First-principles data

[DFT-PBEsol] Mg3Cd3S4Se2 (P3m1): calculated density = 3.883 g/cm3, mean nearest-neighbour distance = 2.510 angstrom, lattice parameter along the a axis = 4.136 angstrom, unit-cell parameter c = 20.09 angstrom, average distance from the Cd site to its 4 nearest neighbors = 2.546 angstrom
[DFT (LDA)] orthorhombic Zr2CoNi (Amm2): D(E) averaged from about 0.2 eV below to about 0.2 eV above E_F = 0.844 states/eV per atom, Fermi velocity averaged over the Fermi surface = 3.037 10⁵ m/s
[DFT-r2SCAN] LaLuP2 (P4/mmm): D(E) averaged from about 0.2 eV below to about 0.2 eV above E_F = 0.058 states/eV per atom, G_H = 56.21 GPa, VRH-averaged elastic modulus E = 137.2 GPa, elastic stiffness constant C11 = 152.6 GPa, elastic stiffness constant C12 = 65.68 GPa, elastic stiffness constant C13 = 27.99 GPa
[BEEF-vdW] rhombohedral Na3VTe4 (R3m), at 6 gigapascals: cell volume per atom = 25.8 Å3/atom
[rVV10] tetragonal V5WFe4 (P4/mmm): G_H = 69.97 GPa, VRH-averaged elastic modulus E = 189.0 GPa, elastic stiffness constant C11 = 306.7 GPa, elastic stiffness constant C12 = 175.9 GPa, elastic stiffness constant C13 = 153.0 GPa, elastic stiffness constant C33 = 315.6 GPa
[DFT (LDA)] orthorhombic MgHgZnS3 (Imm2): hole effective mass (harmonic mean over directions) = 0.384 m0
[MN12-SX] simple cubic BaBiO3, at 16 gigapascals: calculated band gap = 0.00 eV
[r²SCAN+D3(BJ)] rhombohedral Ta2AlSe2 (R-3m): formation energy from the elements = -0.44 eV atom⁻¹
[r²SCAN+D4] trigonal Ga3Al3P4N2 (P3m1), (11-20) plane strained biaxially by -3.6%, remaining dimensions unchanged: strain energy per atom = 41.10 meV/atom, average in-plane stress (tensile positive) = -11.78 GPa
[DFT-HSE06] tetragonal HfGeN2O (I4mm): B_0 = 163 GPa
[DFT-r2SCAN] monoclinic Mg2Ta2O7 (C2/m), uniaxial strain ∥ [100]: -1.5%, transverse dimensions constant: hole effective mass (harmonic mean over directions) = 1.550 m0, median optical transition energy = 9.296 eV, strain energy per atom = 2.706 meV/atom, tension-positive uniaxial stress = -3.978 GPa
[MS1] orthorhombic Cs2BaCdAs2 (Pccm) (remark: doubtful: it includes the strain energy of another functional's geometry): ΔE relative to the P-4m2 configuration = 3.578 meV/atom